DFT results

the gas-phase ion-pair formation e⁻ + SbCl2(OSiMe3) → SbCl2⁻ + OSiMe3⁺ (rearranged) + e⁻ by B2GP-PLYP-D3(BJ)//ωB97X-D3(BJ) (remark: not checked against measurements; a ground state's spin is unsure) -> thermodynamic threshold energy at 0 K 8.05 eV
gaseous Y(NMe2)(OH), name: (dimethylamido)(hydroxo)yttrium by ωB97M-V//ωB97X-D3(BJ) (remark: not checked against measurements) -> adiabatic electron affinity EA_ad 0.77 eV
SiI₂OCH₃* dissociation to SiIOCH₃* + I* over Si-terminated HfSi(210) (lattice constants b < c < a) by RPBE//rev-vdW-DF2 (remark: not checked against measurements) -> reaction energy for separately adsorbed reactants and products -0.18 eV
OH-terminated α-cristobalite SiO₂(101) with 4.9 OH nm⁻² as single silanols, reaction O-H* + SiH3(NEt2) → O-SiH3* + HNEt2 (first ligand exchange), 1.63 nm² cell by r²SCAN+rVV10 (remark: not checked against measurements) -> E(pre-reaction complex) − E(surface) − E(gas-phase reactant) -0.83 eV, E(separated products) − E(separated reactants) -0.65 eV, net energy change from isolated reactants to isolated products at the most favorable site examined -0.72 eV, energy change on going from infinitely separated reactants to surface-bound products, before any desorb -1.39 eV, gaseous product desorption energy 0.74 eV
Ga-Zn-O in the amorphous phase (Ga:Zn at. ratio 1:5), Zn atom (bonded to 4 O at 1.94 to 2.07 Å), defect-free, quenched sample 6 by r2SCAN (remark: such values missed their lab check; a learned potential made the glass; the sign means little, as η is near 1) -> C_Q(⁶⁷Zn) -16.0 MHz, electric field gradient asymmetry parameter 0.94
initially clean Al(100) after adsorption of 9.4 S atoms per nm², reaction 1/2 S2(g) → S(surface), 1.27 nm² cell by RPBE//r²SCAN+rVV10 (remark: r2SCAN+rVV10 missed its lab check; a rebuilt layer, which a real surface needn't reach) -> ΔEr averaged over coverage from 0 to this value -2.06 eV, avg. reaction energy, initial coverage 6.3 nm⁻², final coverage as stated -1.83 eV
bare Pt(111), ordered monolayer of the carboxylic acid C3H6O2 (R-COOH → RCOO* + ½ H2, R = ethyl), 5 molecules per nm², 1 per cell by rev-vdW-DF2 (remark: this kind of calculation missed its lab check; such changes were mostly too negative) -> work-function modification Δϕ due to the coating -2.17 eV
m-HfO₂, Sn-Zr pair (Sn_Hf–Zr_Hf), charge -1, spin 1/2, about C1 symmetry, nucleus: Sn with 6 O at 2.07 to 2.36 Å, part of the defect and with the most spin by PBEsol on HSE06 geometries (remark: this charge is never the stable one) -> Voronoi spin population of the atom 0.352 electrons
the reaction Ru(CH2CHCHCH2)(CO)3(g) + 3/8 (CH3)3CNH2(g) → Ru(s) + 11/8 CH2CHCHCH2(g) + 3/8 CH3CCH(g) + 3/2 CO2(g) + 3/8 HCN(g) by rev-vdW-DF2 (remark: this method missed its lab check, putting depositions too far uphill) -> reaction energy (electronic) 1.32 eV, Gibbs free energy change at 200 °C for gaseous reactants and products each at 1 bar -0.34 eV, Gibbs free energy change at 300 °C for gaseous reactants and products each at 1 bar -0.66 eV, Gibbs free energy change at 400 °C for gaseous reactants and products each at 1 bar -0.97 eV
the gas-phase ligand exchange PtH(CH3)(CO)2 + SiH4 → PtH2(CO)2 + SiH3CH3 by PBE0-D3(BJ)//ωB97X-D3(BJ) (remark: not checked against measurements) -> enthalpy of reaction at 298 K -49.5 kJ/mol
wurtzite GaN in P6₃mc, Sc-N pair (Sc_Ga–Nᵢ), in its lowest form at each charge by HSE06 (remark: not checked against measurements) -> P_min (q = 0), lowest principal value of the elastic dipole tensor Pij (P > 0 for expansion) 13.9 eV, median of the three elastic dipole tensor eigenvalues for the defect with charge 0 (positive when the crystal tends to expand) 17.4 eV, P1 in the 0 charge state (elastic dipole principal values ordered P1 ≥ P2 ≥ P3, positive for dilatation of the crystal) 27.7 eV
gas-phase abstraction Mo(PhMe)2 + H → Mo(cyclo[C(CH2)CHCHCHCHCH])(PhMe) + H2 by transition-state theory with Eckart tunneling on PBE0-D3(BJ)//ωB97X-D3(BJ) (remark: not checked against measurements) -> log10 k_HPL at 100 °C (k in cm³/molecule/s) -12.8, log10 k_HPL at 200 °C (k in cm³/molecule/s) -12.3, log10 k_HPL at 300 °C (k in cm³/molecule/s) -12.0, log10 k_HPL at 400 °C (k in cm³/molecule/s) -11.7
rutile SnO2 in P42/mnm, interstitial Mg, charge +2, no free-carrier scattering, 1e20 defects/cm³, averaged over directions by HSE06 (partly with r²SCAN force constants) + T-matrix and Boltzmann transport (remark: the same calculation in r2SCAN missed its lab check on dopants that give free carriers; the defect's scattering is probably a little low) -> drop in κ_lat at T = 300 K 31 %, increase in thermal resistivity at 300 K 9.6 m K/kW
clean Co(0001), ordered monolayer of the alkyne C8H6 (R-C≡CH → RCC* + ½ H2, R = phenyl), 4.76 molecules per nm², 2 per cell by BEEF-vdW on rev-vdW-DF2 geometries (remark: this kind of calculation missed its lab check; such changes were mostly too negative) -> work-function modification Δϕ due to the coating -1.16 eV
α-In₂Se₃-type Ga₂Se₂Te QL, atomic order Se-Ga-Se-Ga-Te (bottom first), the polar form is the one with its fourfold metal below, in a form with the polarity reversed, on its own relaxed lattice by r²SCAN+rVV10 (remark: not checked against measurements; the gap closes away from the polar form, so it's sensitive to the k-mesh) -> energy difference ΔE with respect to the polar phase 22.22 meV per 5-atom cell
Hf_Al defect in the topmost plane of the Al-terminated (100) surface of NiAl by BEEF-vdW on rescaled rev-vdW-DF2 geometries (remark: the same calculation in rev-vdW-DF2 missed its lab check on pure metals; the clean slab may be magnetic) -> formation energy of substitutional Hf on the Al site (referenced to the elemental solids) 0.21 eV